Calculated properties

Calculations on a (001)-oriented Bi2SSe2 surface in Pnma (film thickness 11.2 Å) with HSE06 hybrid DFT yield a mean NN distance of 2.657 Å, a vertical distance between the film's topmost and bottommost nuclei of 10.64 Å and a minimum distance between any two atoms of 2.543 Å. Calculations on a (010)-oriented Bi2AgSe3Cl surface in P21/m (film thickness 10.2 Å) with DFT (PBEsol) yield a mean NN distance of 2.647 Å, a vertical distance between the film's topmost and bottommost nuclei of 9.381 Å and a minimum distance between any two atoms of 2.488 Å. Calculations on the (010) surface of Ti2Pd3 in Cmcm (7.0 Å film) with DFT (PBEsol) yield a mean NN distance of 2.579 Å, a vertical distance between the film's topmost and bottommost nuclei of 4.586 Å and a minimum distance between any two atoms of 2.554 Å. With DFT (PBEsol), we obtain for a (110)-oriented Sn4Co surface in I41/acd (film thickness 6.5 Å) a mean NN distance of 2.606 Å, a vertical distance between the film's topmost and bottommost nuclei of 5.261 Å and a minimum distance between any two atoms of 2.506 Å. With r2SCAN meta-GGA, we obtain for a (010)-oriented SnMnSb2O8 surface in Cmmm (film thickness 6.8 Å) (remark: not the ground state) a mean NN distance of 2.006 Å, a vertical distance between the film's topmost and bottommost nuclei of 6.295 Å and a minimum distance between any two atoms of 1.971 Å. With HSE06 hybrid DFT, we obtain for a (010)-oriented CdCu2GeS3Se surface in Cm (film thickness 7.8 Å) a mean NN distance of 2.263 Å, a vertical distance between the film's topmost and bottommost nuclei of 8.010 Å and a minimum distance between any two atoms of 2.146 Å. With r2SCAN meta-GGA, we obtain for a (10-11)-oriented Ni2CoFe2 surface in R-3m (film thickness 6.4 Å) a mean NN distance of 2.375 Å, a vertical distance between the film's topmost and bottommost nuclei of 5.068 Å and a minimum distance between any two atoms of 2.362 Å. Calculations on a (0001)-oriented Sn2V surface in P6422 (film thickness 4.9 Å) with DFT (PBEsol) yield a mean NN distance of 2.827 Å, a vertical distance between the film's topmost and bottommost nuclei of 2.707 Å and a minimum distance between any two atoms of 2.827 Å. With r2SCAN meta-GGA, we obtain for the (001) surface of TaCo2B4 in Immm (12.4 Å film) a mean NN distance of 1.930 Å, a vertical distance between the film's topmost and bottommost nuclei of 10.64 Å and a minimum distance between any two atoms of 1.783 Å. With r2SCAN meta-GGA, we obtain for a (11-20)-oriented Ni2PdCo3 surface in P-6m2 (film thickness 5.1 Å) a mean NN distance of 2.415 Å, a vertical distance between the film's topmost and bottommost nuclei of 4.302 Å and a minimum distance between any two atoms of 2.367 Å. With r2SCAN meta-GGA, we obtain for the (110) surface of Pd4SiP in I41/amd (4.0 Å film) a mean NN distance of 2.394 Å, a vertical distance between the film's topmost and bottommost nuclei of 1.915 Å and a minimum distance between any two atoms of 2.374 Å. Calculations on a (11-20)-oriented Cd5SSe3Te surface in R3m (film thickness 4.3 Å) with HSE06 hybrid DFT yield a mean NN distance of 2.564 Å, a vertical distance between the film's topmost and bottommost nuclei of 3.114 Å and a minimum distance between any two atoms of 2.458 Å. Calculations on a (010)-oriented Co2La6N surface in C2/m (film thickness 7.7 Å) with DFT (PBEsol) yield a mean NN distance of 2.366 Å, a vertical distance between the film's topmost and bottommost nuclei of 6.254 Å and a minimum distance between any two atoms of 2.188 Å. With HSE06 hybrid DFT, we obtain for a (010)-oriented Cu2BaSb2Se6 surface in P-1 (film thickness 13.6 Å) a mean NN distance of 2.510 Å, a vertical distance between the film's topmost and bottommost nuclei of 11.89 Å and a minimum distance between any two atoms of 2.382 Å. Calculations on the (010) surface of CaMg5Se6 in C2/m (17.6 Å film) with HSE06 hybrid DFT yield a mean NN distance of 2.658 Å, a vertical distance between the film's topmost and bottommost nuclei of 16.07 Å and a minimum distance between any two atoms of 2.587 Å. Calculations on the (110) surface of FeCo2 in C2/m (10.2 Å film) with DFT (PBEsol) yield a mean NN distance of 2.327 Å, a vertical distance between the film's topmost and bottommost nuclei of 8.956 Å and a minimum distance between any two atoms of 2.230 Å. Calculations on a freestanding sheet of Te2Se in P63mc (1-layer) with r2SCAN+D3(BJ) yield a mean NN distance of 2.886 Å, a vertical distance between the top and bottom atoms of 3.446 Å and a unit-cell parameter a of 4.068 Å. Calculations on a (11-20)-oriented Ga2Mo3TiC2 surface in P3m1 (film thickness 7.6 Å) with r2SCAN meta-GGA yield a mean NN distance of 2.200 Å, a vertical distance between the film's topmost and bottommost nuclei of 6.281 Å and a minimum distance between any two atoms of 1.980 Å. With r2SCAN meta-GGA, we obtain for a (101)-oriented ZnAg4Ca5 surface in P4/mmm (film thickness 10.7 Å) a mean NN distance of 3.116 Å, a vertical distance between the film's topmost and bottommost nuclei of 10.21 Å and a minimum distance between any two atoms of 3.013 Å. Calculations on the (001) surface of Ni4Al in I4/m (5.3 Å film) with r2SCAN meta-GGA yield a mean NN distance of 2.425 Å, a vertical distance between the film's topmost and bottommost nuclei of 3.612 Å and a minimum distance between any two atoms of 2.414 Å. Calculations on a (110)-oriented ordered NbW0.8Mo0.2 surface in P4/mmm (film thickness 6.8 Å) with r2SCAN meta-GGA yield a mean NN distance of 2.753 Å, a vertical distance between the film's topmost and bottommost nuclei of 4.559 Å and a minimum distance between any two atoms of 2.716 Å. With r2SCAN meta-GGA, we obtain for a (110)-oriented B2 RuHf surface (film thickness 18.1 Å) a mean NN distance of 2.743 Å, a vertical distance between the film's topmost and bottommost nuclei of 16.00 Å and a minimum distance between any two atoms of 2.632 Å. Calculations on a (11-20)-oriented Sn2Au2CaSr surface in P-3m1 (film thickness 4.8 Å) with DFT (PBEsol) yield a mean NN distance of 2.863 Å, a vertical distance between the film's topmost and bottommost nuclei of 3.115 Å and a minimum distance between any two atoms of 2.757 Å. With r2SCAN meta-GGA, we obtain for a (110)-oriented AlFe5V4 surface in P4/mmm (film thickness 8.0 Å) (remark: doubtful) a mean NN distance of 2.459 Å, a vertical distance between the film's topmost and bottommost nuclei of 6.673 Å and a minimum distance between any two atoms of 2.414 Å.